{"compound": "C2H4S2", "space_group": "#33", "system": "[010]–[100] shear strain: +0.75%", "method": "r2SCAN+D4", "shear stress [GPa]": 0.018}